Simulation summary

r2SCAN+rVV10 gives Na2P3 (sodium phosphide) (Fmmm) a magnetic moment of 0.0 μB per atom. r2SCAN meta-GGA predicts that HfPdAs (Pnma) has a magnetic moment of 0.0 μB per atom. DFT (PBE) predicts that intermetallic Ta4MoOs3 (Im-3m) has a magnetic moment of 0.0 μB per atom. r2SCAN meta-GGA gives K3As (potassium arsenide) (P63/mmc) a magnetic moment of 0.0 μB per atom. DFT (PBEsol) gives TlTiWO5F (Ima2) a magnetic moment of 0.0 μB per atom. r2SCAN+U gives K2NiMnCl6 (potassium nickel manganese chloride) (P4/m) a magnetic moment of 0.0 μB per atom. r2SCAN+U gives Na3Fe5Mo2O10 (sodium iron molybdenum oxide) (P-1) a magnetic moment of 0.0 μB per atom. r2SCAN+U predicts that Cr2VO6 (Cmcm) (remark: the magnetic order is undecided) has a magnetic moment of 0.0 μB per atom. r2SCAN meta-GGA predicts that intermetallic AuInBi (F-43m) has a magnetic moment of 0.0 μB per atom. r2SCANh predicts that Si2P2Se (Imm2) has a magnetic moment of 0.0 μB per atom. r2SCAN meta-GGA gives MgRuRhSb (magnesium ruthenium rhodium antimonide) (P4/nmm) a magnetic moment of 0.0 μB per atom. r2SCAN meta-GGA predicts that Mg3Hf2Ta2S8 (Cm) has a magnetic moment of 0.0 μB per atom. r2SCAN meta-GGA predicts that intermetallic LaPt2Be (P6222) has a magnetic moment of 0.0 μB per atom. r2SCAN+U gives K3Mg2Ti2F13 (potassium magnesium titanium fluoride) (Amm2) a magnetic moment of 0.0 μB per atom. r2SCAN meta-GGA gives InSbO4 (Cmmm) a magnetic moment of 0.0 μB per atom. DFT (PBE) gives PbSiF6 (F-43m) a magnetic moment of 0.0 μB per atom. r2SCAN meta-GGA gives intermetallic Ho5Ni3Be (Imm2) (remark: 4f moments left out) a magnetic moment of 0.0 μB per atom. r2SCAN+rVV10 gives K4Li6Cd2S7 (potassium lithium cadmium sulfide) (I-4m2) a magnetic moment of 0.0 μB per atom. r2SCAN meta-GGA predicts that intermetallic GdPtAg (Pnma) (remark: the magnetic order is undecided) has a magnetic moment of 0.0 μB per atom. r2SCANh predicts that α-NaMnO2 has a magnetic moment of 0.0 μB per atom. DFT (PBE) predicts that LiCu3O3 (lithium copper oxide) (P4/mmm) has a magnetic moment of 0.0 μB per atom. r2SCAN meta-GGA gives La2NiGe3 (Fmmm) a magnetic moment of 0.0 μB per atom. r2SCAN meta-GGA predicts that Cu3Co3O8 (Imm2) has a magnetic moment of 0.0 μB per atom. r2SCAN meta-GGA gives KCuAlF6 (potassium copper aluminum fluoride) (P4mm) a magnetic moment of 0.0 μB per atom.